[r²SCAN] TaW in Pm-3m, (100) surface, ending in half a plane of Ta over W: Ta surface-atom displacement along the outward normal, referenced to the slab center = -0.25 angstrom
[r²SCAN+rVV10] P(0001) surface in P-3m1, P-terminated, with P beneath: P surface-atom displacement along the outward normal, referenced to the slab center = 0.02 angstrom
[r²SCAN] Ir2Si in Pnma, (100) surface, ending in Ir over Ir: Ir surface-atom displacement along the outward normal, referenced to the slab center = -0.31 angstrom
[r²SCAN+rVV10] MgCd₄S₅(210) surface in I-4, MgCd₄S₅-terminated, with MgCd₄S₅ beneath: S surface-atom displacement along the outward normal, referenced to the slab center = 0.15 angstrom, Cd surface-atom displacement along the outward normal, referenced to the slab center = -0.44 angstrom, Mg surface-atom displacement along the outward normal, referenced to the slab center = -0.37 angstrom
[r²SCAN+U+rVV10] Cs3CoCl5 in I4/mcm, (101) surface, ending in half a plane of Cl over Cl and Cs: Cl surface-atom displacement along the outward normal, referenced to the slab center = -0.19 angstrom
[r²SCAN] PdS₂O₇(100) surface in P2₁/c, Pd-terminated, with half a plane of O and O beneath: Pd surface-atom displacement along the outward normal, referenced to the slab center = -1.34 angstrom
[r²SCAN+rVV10] Y6RhTe2 in Pnma, (001) surface, ending in Te over Y and Y: Te surface-atom displacement along the outward normal, referenced to the slab center = -0.06 angstrom
[r²SCAN] Ag₆SiF₁₂(0001) surface in R-3, terminated by 3 F, with 3 F and 3 Ag beneath: F surface-atom displacement along the outward normal, referenced to the slab center = -0.10 angstrom
[r²SCAN] Ag₂AuSiS₄(110) surface in I-42m, terminated by half a plane of Ag, with S beneath: Ag surface-atom displacement along the outward normal, referenced to the slab center = -0.77 angstrom
[r²SCAN] hexagonal Na₃P(10-11) surface, Na-terminated, with 2 Na beneath: Na surface-atom displacement along the outward normal, referenced to the slab center = -0.33 angstrom
[r²SCAN] SrCa₂Ag(001) surface in Cmcm, Ca-terminated, with SrAg beneath: Ca surface-atom displacement along the outward normal, referenced to the slab center = -0.08 angstrom
[r²SCAN] TaV4W in F-43m, (100) surface, ending in half a plane of Ta over 2 V: Ta surface-atom displacement along the outward normal, referenced to the slab center = -0.41 angstrom
[r²SCAN+rVV10] PdTe₂(111) surface in Cmce, Te-terminated, with Te and 2 Pd beneath: Te surface-atom displacement along the outward normal, referenced to the slab center = -0.07 angstrom
[r²SCAN] Fe₅Co(130) surface in Cmmm, terminated by half a plane of Fe₂Co, with 3 Fe beneath: Fe surface-atom displacement along the outward normal, referenced to the slab center = -0.03 angstrom, Co surface-atom displacement along the outward normal, referenced to the slab center = -0.12 angstrom
[r²SCAN] Ti₃VC₂(110) surface in Imma, terminated by half a plane of C, with Ti beneath: C surface-atom displacement along the outward normal, referenced to the slab center = -0.85 angstrom
[r²SCAN+rVV10] As₂Te₂Se(01-18) surface in R-3m, Te-terminated, with As beneath: Te surface-atom displacement along the outward normal, referenced to the slab center = -0.01 angstrom
[r²SCAN] Ba₂VN₃(021) surface in Cmce, Ba-terminated, with N, Ba, N, V, N and BaN₂ beneath: Ba surface-atom displacement along the outward normal, referenced to the slab center = -0.16 angstrom
[r²SCAN] Ba₃Te₄O₁₁(001) surface in P-1, terminated by O (out of BaO₃), with Te, BaO₂ (out of BaO₃) and O beneath: O surface-atom displacement along the outward normal, referenced to the slab center = -1.41 angstrom
[r²SCAN] Tl(10-11) surface in P6₃/mmc, Tl-terminated, with Tl beneath: Tl surface-atom displacement along the outward normal, referenced to the slab center = -0.03 angstrom
[r²SCAN] monoclinic Gd₂O₃(20-1) surface, O-terminated, with O and 2 Gd beneath: O surface-atom displacement along the outward normal, referenced to the slab center = -0.09 angstrom
[r²SCAN] Cd₄OS₃(110) surface in Pmn2₁, CdO-terminated, with Cd beneath: O surface-atom displacement along the outward normal, referenced to the slab center = -0.31 angstrom, Cd surface-atom displacement along the outward normal, referenced to the slab center = -0.46 angstrom
[r²SCAN] Ni₃AuSi₆(10-11) surface in R-3m, terminated by half a plane of Ni, with Si, Si, Si, Ni and Au beneath: Ni surface-atom displacement along the outward normal, referenced to the slab center = -0.17 angstrom
[r²SCAN] Sr₂In₂O₅(20-1) surface in C2/m, terminated by half a plane of O, with Sr beneath: O surface-atom displacement along the outward normal, referenced to the slab center = -0.16 angstrom
[r²SCAN] BaSr2O3 in Immm, (001) surface, ending in half a plane of BaO over Sr: Ba surface-atom displacement along the outward normal, referenced to the slab center = -0.11 angstrom, O surface-atom displacement along the outward normal, referenced to the slab center = -0.34 angstrom